Calculated properties

formula & space group & case & method & Pt–P nearest-neighbour bond length for charge +1 [Å] & platinum displacement from the lattice site in the +1 charge state [Å] & Pt–P nearest-neighbour bond length for charge 0 [Å] & platinum displacement from the lattice site in the 0 charge state [Å] & Pt–P nearest-neighbour bond length for charge -1 [Å] & platinum displacement from the lattice site in the -1 charge state [Å] \\
\hline
cubic AlGa3P4 & P-43m & substitutional platinum impurity at the aluminum site, an ordered alloy & DD-RSH-CAM & 2.30 & 0.22 & 2.31 & 0.21 & 2.32 & 0.00 \\